When chalcopyrite GaAlAs2 (space group I-42d) is calculated with r²SCAN, the temperature derivative of the valence band maximum energy at 300 K without thermal expansion is 0.17 meV/K, the shift of the valence band top due to zero-point vibrations in a fixed cell is 30 meV and the VBM renormalization at 300 K without thermal expansion is 65 meV. We ran r²SCAN on AgCd2GaSe2S2 (space group Cm) and found that its temperature coefficient of the conduction band edge at 300 K (fixed lattice) is -0.11 meV/K, its zero-point renormalization of the conduction band minimum at fixed lattice parameters is -28 meV and its fixed-lattice ΔE_CBM(300 K) is -49 meV. We ran r²SCAN on C (space group Fd-3m) and found that its temperature derivative of the valence band maximum energy at 300 K without thermal expansion is 0.02 meV/K, its shift of the valence band top due to zero-point vibrations in a fixed cell is 135 meV and its VBM renormalization at 300 K without thermal expansion is 136 meV. When tetragonal Pt4SeS3 (space group P-4m2) is calculated with r²SCAN, the temperature derivative of the valence band maximum energy at 300 K without thermal expansion is 0.04 meV/K, the shift of the valence band top due to zero-point vibrations in a fixed cell is 8 meV and the VBM renormalization at 300 K without thermal expansion is 17 meV. We ran r²SCAN on tetragonal Ga4Sb3As (space group I-42m) and found that its temperature derivative of the valence band maximum energy at 300 K without thermal expansion is 0.12 meV/K, its shift of the valence band top due to zero-point vibrations in a fixed cell is 14 meV and its VBM renormalization at 300 K without thermal expansion is 40 meV. When oldhamite (CaS) is calculated with r²SCAN, the temperature coefficient of the conduction band edge at 300 K (fixed lattice) is -0.10 meV/K, the zero-point renormalization of the conduction band minimum at fixed lattice parameters is -61 meV and the fixed-lattice ΔE_CBM(300 K) is -75 meV. When LiNbO3-type ZnSnO3 is calculated with r²SCAN, the temperature coefficient of the conduction band edge at 300 K (fixed lattice) is -0.20 meV/K, the zero-point renormalization of the conduction band minimum at fixed lattice parameters is -118 meV and the fixed-lattice ΔE_CBM(300 K) is -151 meV. When orthorhombic Cu3NbSe2S2 (space group Cmm2) is calculated with r²SCAN, the temperature coefficient of the conduction band edge at 300 K (fixed lattice) is -0.16 meV/K, the zero-point renormalization of the conduction band minimum at fixed lattice parameters is -25 meV and the fixed-lattice ΔE_CBM(300 K) is -59 meV. We ran r²SCAN on triclinic Ba3Ge2B6O16 (space group P-1) and found that its temperature derivative of the valence band maximum energy at 300 K without thermal expansion is 0.63 meV/K, its shift of the valence band top due to zero-point vibrations in a fixed cell is 499 meV and its VBM renormalization at 300 K without thermal expansion is 625 meV. When BaSi2O5 (space group Pnma) is calculated with r²SCAN, the temperature derivative of the valence band maximum energy at 300 K without thermal expansion is 0.97 meV/K, the shift of the valence band top due to zero-point vibrations in a fixed cell is 445 meV and the VBM renormalization at 300 K without thermal expansion is 641 meV. When CuPt-ordered In2AsP (space group R3m) is calculated with r²SCAN, the temperature coefficient of the conduction band edge at 300 K (fixed lattice) is -0.09 meV/K, the zero-point renormalization of the conduction band minimum at fixed lattice parameters is -12 meV and the fixed-lattice ΔE_CBM(300 K) is -33 meV. We ran r²SCAN on tetragonal PrCdSbO (space group P4/nmm) and found that its temperature derivative of the valence band maximum energy at 300 K without thermal expansion is 0.03 meV/K, its shift of the valence band top due to zero-point vibrations in a fixed cell is 27 meV and its VBM renormalization at 300 K without thermal expansion is 33 meV.